{"compound": "NH3 adsorbed on Al-terminated γ-TiAl(110)", "method": "detailed balance with unit sticking on RPBE//rev-vdW-DF2", "remark": "the same calculation in rev-vdW-DF2 missed its lab check on binding energies", "log10 of the desorption rate constant in s⁻¹ (200 °C)": 9.8, "log10 of the desorption rate constant in s⁻¹ (300 °C)": 10.7, "log10 of the desorption rate constant in s⁻¹ (400 °C)": 11.2}
{"compound": "Nb (bcc) Sigma 11 CSL grain boundary (symmetric tilt, plane (332), rotation axis [1-10])", "method": "r²SCAN", "remark": "not checked against measurements", "work of separation [J/m²]": 3.89}
{"compound": "Al_W in a-WSi2", "system": "unweighted average over sites", "method": "r²SCAN", "remark": "not checked against measurements; a learned potential made the glass", "substitution energy (against bulk Al and bulk W) [eV]": 1.08}
{"compound": "reaction AlH(Me-amd)* → Al(Me-amd)* + H* on Al/Ni-terminated NiAl(110)", "system": "Me-amd: N,N'-dimethylacetamidinate", "method": "optB88-vdW//rev-vdW-DF2", "remark": "the same calculation in rev-vdW-DF2 missed its lab check", "activation barrier from the adsorbed reactant [eV]": 0.16}
{"compound": "MoF* dissociation to Mo* and F* on the Mo(321) surface", "method": "r2SCAN+rVV10//rev-vdW-DF2", "remark": "this method puts whole depositions too far uphill", "reaction energy (each species adsorbed separately) [eV]": -0.30}
{"compound": "amorphous TiO2 with 4.1 OH per nm²", "system": "reaction Mo(CO)6 → Mo(CO)5* + CO, 1.46 nm² cell, gas at 10 Pa", "method": "transition-state theory on r2SCAN+rVV10", "remark": "this method missed its lab check on sticking probabilities; one patch of a glass that a learned potential made", "log10 of the net rate per site in s⁻¹, ignoring competing reactions (150 °C)": -7.7, "log10 of the net rate per site in s⁻¹, ignoring competing reactions (250 °C)": -6.3, "log10 of the net rate per site in s⁻¹, ignoring competing reactions (350 °C)": -5.3, "log10 of the net rate per site in s⁻¹, ignoring competing reactions (450 °C)": -4.6}
{"compound": "InGaZnO4 (R3m) with Y on 25% of the In sites (3.1×10²¹ cm⁻³)", "system": "crystal with Ga and Zn in separate layers, periodic array of neutral dopants, at the undoped r2SCAN lattice, no spin-orbit coupling", "method": "LAK on r2SCAN geometries", "remark": "not checked against measurements", "dopant scattering potential for electrons (rms matrix element times cell volume, between states 1.12 Å⁻¹ apart and 2.69 eV from the band edge) [eV Å³]": 14}
{"compound": "TiCl4 adsorbed on a bare RuAl(110) slab", "system": "intact molecule, surface coverage 1.00 nm^-2", "method": "r2SCAN+rVV10", "remark": "partly dissociated, with a bond stretched by over 18%; at best metastable, as a reacted form is lower in r2SCAN+rVV10", "shortest bond from adsorbate Cl to surface Ru [Å]": 2.50, "shortest bond from adsorbate Ti to surface Ru [Å]": 2.12, "largest change in Ti-Cl bond length on adsorption [Å]": 0.426}
{"compound": "amorphous In-Ga-Zn oxide (In:Ga:Zn = 1:3:2)", "system": "Ga atom (bonded to 5 O; 3.12 Å from the defect) at interstitial H (charge +1; as a hydroxyl; nearest metals Zn at 2.4 Å, In at 2.5 Å, In at 2.8 Å, Ga at 2.9 Å and Zn at 2.9 Å)", "method": "HSE06 on r2SCAN geometries", "remark": "such values missed their lab check; a learned potential made the glass; the sign means little, as η is near 1", "quadrupole coupling C_Q of ⁷¹Ga [MHz]": 12.5}
{"compound": "gaseous LaCl3(C2H4)", "system": "name: trichloro(ethylene)lanthanum", "method": "ωB97M-V//ωB97X-D3(BJ)", "change in the cation's energy on relaxing from the neutral's geometry [eV]": -1.41, "change in the anion's energy on relaxing from the neutral's geometry [eV]": -0.85}
{"compound": "CuBi", "space_group": "Pmma, No. 51", "system": "structure optimized with r2SCAN, axes chosen so that c > a > b", "method": "HSE06 + Boltzmann transport with a constant relaxation time", "remark": "the same calculation in r2SCAN missed its lab check on Hall coefficients for a constant mean free path; without dispersion, so weakly bound layers or chains may lie too far apart; so anisotropic that a polycrystal's value can lie far from the mean", "ordinary weak-field Hall coefficient at 295 K (negative if electron-like) (field along a) [×10⁻¹⁰ m³/C]": 2.84, "ordinary weak-field Hall coefficient at 295 K (negative if electron-like) (field along b) [×10⁻¹⁰ m³/C]": -7.96, "ordinary weak-field Hall coefficient at 295 K (negative if electron-like) (field along c) [×10⁻¹⁰ m³/C]": 0.908, "ordinary weak-field Hall coefficient at 295 K (negative if electron-like) (averaged over directions) [×10⁻¹⁰ m³/C]": -1.41}
{"compound": "aqueous-phase scission of the silicon–oxygen bond in Si(OSiH3)2(OH)-OSiH3 (a molecular model for SiO2) by H3PO4", "system": "extra explicit waters: 3, etchant: 1 M, mechanism: associative", "method": "r2SCAN-D4/SMD//B3LYP-D4", "remark": "this method missed its lab check; the change with temperature is unreliable", "log10 of the Eyring rate per bond in s⁻¹ (80 °C, 1 mol/L of etchant)": 0.0, "log10 of the Eyring rate per bond in s⁻¹ (160 °C, 1 mol/L of etchant)": 0.3}
{"compound": "methylated amorphous SiO2 (a model of SiOCH), with 2.8 Si-CH3 and 1.4 OH per nm²", "system": "reaction O-[C4H12NSi]* + Ru(EtCp)(NC4H4) → O-Ru(NC4H4)* + [C4H12NSi]EtCp (Ru(EtCp)(NC4H4) = (ethylcyclopentadienyl)(pyrrolyl)ruthenium) at a full inhibitor layer of bis(dimethylamino)dimethylsilane (bound by SiMe2(NMe2)2 + H* → SiC4H12N* + C2H7N; 0.7 per nm²), 1.45 nm² cell", "method": "optB88-vdW//r2SCAN+rVV10", "remark": "not checked against measurements; one patch of a glass that a learned potential made; the slab may have a lower form", "reaction energy (from the separated reactants to the adsorbed products) [eV]": 2.35, "reaction energy (from the separated reactants to the separated products) [eV]": 3.68}
{"compound": "T-phase (P42/nmc) Hf0.5Zr0.5O2 (100) film with 8 layers of metal ions and vacuum on both sides", "system": "indexed with a = 3.6 Å, b = 3.6 Å, c = 5.2 Å, alternating Hf/Zr planes, -1.5% in-plane biaxial strain, unpassivated", "method": "one-shot HSE06 on r2SCAN+rVV10 orbitals and geometries", "remark": "not checked against measurements; the film left that phase as it relaxed, and what it became depends on the search", "excess energy per surface area (mean of both faces, relative to the equally strained crystal) [J/m²]": 1.175, "energy relative to the bulk monoclinic (P21/c) phase without strain [meV per cation]": 470.0}
{"compound": "bare W(110)", "system": "reaction Mo(cht)(CO)3 → Mo(cht)(CO)2* + CO* (Mo(cht)(CO)3 = tricarbonyl(cycloheptatriene)molybdenum) at a full inhibitor layer of acetic acid (bound by AcOH → C2H3O2* + ½ H2; 7.4 per nm²), 1.48 nm² cell", "method": "optB88-vdW//r2SCAN+rVV10", "remark": "not checked against measurements; from a constrained structure, not a true saddle", "transition-state energy (relative to the separated reactants) [eV]": 5.83, "activation barrier (from the adsorbed state) [eV]": 6.61, "shift of the transition-state energy by the inhibitor (inhibited less uninhibited surface, each at its best site) [eV]": 10.65}
{"compound": "clean Cu(111)", "system": "reaction [C4H9S]* + RuCp2 → C5H5* + [C4H9S]Ru(C5H5) (RuCp2 = bis(cyclopentadienyl)ruthenium) at a full inhibitor layer of butanethiol (bound by BuSH → C4H9S* + ½ H2; 6.1 per nm²), less one molecule per cell,, surface cell area 1.48 nm², p = 10 Pa", "method": "transition-state theory on r2SCAN+rVV10", "remark": "not checked against measurements; from a constrained structure, not a true saddle; the products lie above the transition state; the top may be a constrained point on the way into the layer; with estimated vibrations", "log10 of the prefactor of the reaction from the adsorbed state in s⁻¹ (250 °C)": 12.7, "log10 of the rate constant of the reaction from the adsorbed state in s⁻¹ (250 °C)": -11.5}
{"compound": "In-Ga-O in the amorphous phase (In:Ga at. ratio 3:1)", "system": "O atom (bonded to 3 In and 1 Ga; 2.62 Å from the defect) at an O vacancy (charge 0; the missing O was bonded to 1 In and 2 Ga; nearest metals Ga at 2.0 Å, In at 2.0 Å, Ga at 2.7 Å, Ga at 3.2 Å and In at 3.5 Å)", "method": "r²SCAN", "remark": "not checked against measurements; a learned potential made the glass; with the core hole its sign may differ", "initial-state O 1s binding-energy shift (relative to its element's mean in the defect-free film) [eV]": 0.14, "initial-state O 1s binding-energy shift (relative to the same atom without the defect) [eV]": -0.05}
{"compound": "wurtzite Al0.75Sc0.25N alloyed with Ca at 2.08% of the metal sites and O at 2.08% of the non-metal sites", "system": "no applied stress, one SQS realization with cell contents Al35Sc12CaN47O", "method": "r2SCAN+rVV10", "mean Born effective charge of N (perpendicular to c) [e]": -2.71, "mean Born effective charge of N (along c) [e]": -2.85, "mean Born effective charge of O (perpendicular to c) [e]": -2.23, "mean Born effective charge of O (along c) [e]": -2.62}
{"compound": "a-SiO_x with x = 1.5 (simulation cell: Si44O66)", "system": "reaction Si-Si + HF → Si-F + H-Si of one molecule with one Si-Si bond, cleaving one typical 2.32 Å bond, attacked Si center with 3 O and 1 Si ligands, leaving Si with 2 O and 2 Si, angles to the bond at the leaving atom 97°, 109° and 130°", "method": "r2SCAN+rVV10", "remark": "not checked against measurements; the glass is a bond-switching model", "energy of the molecule beside the bond before it reacts (relative to the free gas and the empty glass) [eV]": -0.13}
{"compound": "polar orthorhombic (Pca21) Hf0.5Zr0.5O2 with Y on 12.5% of the cation sites, Ge on 6.25% of the cation sites and compensating vacancies on 3.12% of the O sites", "system": "stress-free, one quasi-random Hf13Zr13Y4Ge2O62 cell, single domain, axis 1 the long one and 3 along the polarization as counted from fluorite", "method": "r2SCAN+rVV10", "remark": "not checked against measurements", "piezoelectric constant d31 [pm/V]": -0.2, "piezoelectric constant d32 [pm/V]": -1.7, "piezoelectric constant d15 [pm/V]": 1.0, "piezoelectric constant d24 [pm/V]": 11.7}
{"compound": "interstitial H near the interface of Si0.75Ge0.25 strained to Si(001)", "system": "interface 1, 6.8 Å deep in Si, 2 bonded Si neighbours when charged +1, 1 when charged -1", "method": "TASK", "remark": "one site in one model; a metastable level in HSE06; the same calculation in HSE06 missed its lab check", "transition level above valence band of Si0.75Ge0.25 (+1/0) [eV]": 0.48, "transition level above valence band of Si0.75Ge0.25 (0/-1) [eV]": 0.32}
{"compound": "gaseous Ru(dmbd)", "system": "name: (2,3-dimethylbutadiene)ruthenium", "method": "ωB97X-D3(BJ)", "Hirshfeld charge on the Ru atom [e]": 0.29, "Hirshfeld charge on the 2,3-dimethylbutadiene ligand [e]": -0.30}
{"compound": "an isolated pair of neutral Rh and Te atoms", "system": "lowest electronic state found, classical scattering by the repulsive part of the potential, by centre-of-mass energy", "method": "scalar-relativistic CCSD(T)", "remark": "not checked against measurements", "momentum-transfer cross section (at 100 eV) [Å²]": 5.33}
{"compound": "In-Zn-O in the amorphous phase (In:Zn at. ratio 1:3)", "system": "O atom (bonded to 1 In and 4 Zn; 3.11 Å from the defect) at an O vacancy holding one H (charge -1; as H on metal; the missing O was bonded to 1 In and 3 Zn; nearest metals Zn at 1.5 Å, Zn at 1.7 Å, Zn at 1.8 Å, Zn at 2.6 Å and Zn at 2.9 Å)", "method": "LAK on r2SCAN geometries", "remark": "such values missed their lab check; a learned potential made the glass; metals trap two of the electrons, and in HSE06 such forms are almost never as stable as charge +1", "quadrupole coupling C_Q of ¹⁷O [MHz]": 2.09}